First-principles data

Formula	Space group	System	Functional	Remark	Effective activation energy for diffusion along c via the Al antisite-vacancy pair at 300 °C (formation + migration) [eV]	Effective activation energy for diffusion along c via the Cu antisite-vacancy pair at 300 °C (formation + migration) [eV]	Effective diffusion activation energy parallel to c at 300 °C, divacancy mechanism, including formation and migration terms [eV]
AlCu3	Pmmn, #59	0.2 at.% Cu excess, a < b	PBEsol + dilute-defect thermodynamics	the same calculation in r2SCAN missed its lab check on diffusion in compounds; a lower path may exist	2.79	2.15	3.35